Q: What does rev-vdW-DF2 give for a 2D sheet of rhombohedral CrBr3 (1 layer thick)?
A: The mean distance to the nearest neighbour is 2.502 Å, the height between the outermost atoms is 2.871 Å and the lattice constant a is 6.325 Å.

Q: What does PBE give for ScAu3 (0001) [P63/mmc, No. 194] (9.6 Å thick film)?
A: The mean distance to the nearest neighbour is 2.884 Å, the distance between the film's outermost nuclei is 7.263 Å and the shortest distance between two atoms is 2.848 Å.

Q: What does r2SCAN+D3(BJ) give for a 2D sheet of ordered InTe0.5Se0.5 [Pmn21, No. 31] (1 layer thick)?
A: The mean distance to the nearest neighbour is 2.700 Å, the height between the outermost atoms is 5.715 Å, the lattice constant a is 4.171 Å and the lattice constant b is 7.189 Å.

Q: What does PBE give for Mg6SiGe2 (1 0 0) [Immm, No. 71] (9.1 Å thick film)?
A: The mean distance to the nearest neighbour is 2.721 Å, the distance between the film's outermost nuclei is 6.905 Å and the shortest distance between two atoms is 2.684 Å.

Task: estimate the rev-vdW-DF2 result for a 2D sheet of MnGeCl6 [R3, No. 146] (1 layer thick).
Answer: mean distance to the nearest neighbour 2.353 Å, height between the outermost atoms 2.721 Å and lattice constant a 6.173 Å

Q: What does PBEsol give for the (1 1 0) surface plane of sinoite (Si2N2O) (14.1 Å thick film)?
A: The mean distance to the nearest neighbour is 1.660 Å, the distance between the film's outermost nuclei is 12.52 Å and the shortest distance between two atoms is 1.607 Å.

Q: What does PBEsol give for ordered PdGe0.5Si0.5 (0 1 0) [P21/m, No. 11] (5.2 Å thick film)?
A: The mean distance to the nearest neighbour is 2.403 Å, the distance between the film's outermost nuclei is 3.436 Å and the shortest distance between two atoms is 2.369 Å.

Task: estimate the PBE result for the (100) surface of Na4MgTe2Cl2 [I4/mmm] (8.8 Å film).
Answer: mean distance to the nearest neighbour 2.787 Å, distance between the film's outermost nuclei 6.182 Å and shortest distance between two atoms 2.570 Å

Q: What does PBE give for the (0001) surface of Mn3Ir [P63/mmc] (4.0 Å film) (remark: doubtful)?
A: The mean distance to the nearest neighbour is 2.347 Å, the distance between the film's outermost nuclei is 1.988 Å and the shortest distance between two atoms is 2.312 Å.

Q: What does PBEsol give for the (010) surface of CoCuAl2 [Pmn21] (9.4 Å film)?
A: The mean distance to the nearest neighbour is 2.473 Å, the distance between the film's outermost nuclei is 8.336 Å and the shortest distance between two atoms is 2.439 Å.

Q: What does PBE give for MoGeSi (0 1 0) [Cmmm, No. 65] (12.1 Å thick film)?
A: The mean distance to the nearest neighbour is 2.590 Å, the distance between the film's outermost nuclei is 11.25 Å and the shortest distance between two atoms is 2.415 Å.

Q: What does PBE give for CoNiSi (1 1 0) [F-43m, No. 216] (7.6 Å thick film)?
A: The mean distance to the nearest neighbour is 2.252 Å, the distance between the film's outermost nuclei is 6.236 Å and the shortest distance between two atoms is 2.199 Å.

Task: estimate the PBE result for W5Mo (0 1 0) [Cmmm, No. 65] (6.8 Å thick film).
Answer: mean distance to the nearest neighbour 2.698 Å, distance between the film's outermost nuclei 4.373 Å and shortest distance between two atoms 2.689 Å

Q: What does LDA give for MnP-type PtGe (1 0 0) (11.4 Å thick film)?
A: The mean distance to the nearest neighbour is 2.460 Å, the distance between the film's outermost nuclei is 10.53 Å and the shortest distance between two atoms is 2.417 Å.

Task: estimate the PBE+D3(BJ) result for a 2D sheet of ordered W0.5Mo0.5S2 [Pm, No. 6] (1 layer thick).
Answer: mean distance to the nearest neighbour 2.405 Å, height between the outermost atoms 3.143 Å, lattice constant a 3.157 Å and lattice constant b 5.469 Å

Task: estimate the PBEsol result for ordered In0.25Ga0.25Al0.5Sb (0 1 0) [Cm, No. 8] (8.8 Å thick film).
Answer: mean distance to the nearest neighbour 2.674 Å, distance between the film's outermost nuclei 7.467 Å and shortest distance between two atoms 2.629 Å